Simulation summary

r²SCAN+rVV10 predicts that a surface Ta atom (bonded to 3 N, and to N of the adsorbate; 0.1 Å above the adsorbate-free surface's top heavy atom) beside reacted SiMe2(NMe2)2 (split into C4H12NSi (on Ta) and C2H6N (on Ta)) on bare θ-TaN(0001), ending in Ta (coverage 1.12 per nm²) (remark: the surface is metastable, as it has a lower form; other products may be lower) has a shortest Ta–N bond of 2.28 Å, a largest bond length d(Ta–N) of 2.30 Å and a bond length between surface Ta and adsorbate N of 2.30 Å. r²SCAN+rVV10 predicts that a Ta atom (in a molecule with no bond to the surface; bonded to 5 N) of intact adsorbed Ta(NMe2)5 on hydroxyl-covered (0001) face of alpha-Al₂O₃ bearing 15.3 bridged OH groups per square nanometre (coverage 0.73 per nm²) has a shortest Ta–N bond of 1.98 Å, a largest bond length d(Ta–N) of 2.05 Å and a height h above the top non-H atom of the adsorbate-free slab of 4.6 Å.